Simulation summary

Formula & Case & Functional & Remark & E_a (from the adsorbed state) [eV] & Barrier height relative to the separated reactants [eV] \\
\hline
α-cristobalite SiO2(101) with 4.9 Si-H per nm² & etch step (*O)3SiH + HF(g) + NH3(g) → (*O)2SiHF + *OH + NH3(g) (HF breaking the Si-O back bond, with NH3 as the proton's relay), 1.63 nm² supercell & HSE06-D3(BJ)//r2SCAN+rVV10 & r2SCAN+rVV10 missed its lab check on barriers; a higher saddle may lie on the way; the saddle covers only a later part of the step & 0.58 & -0.33 \\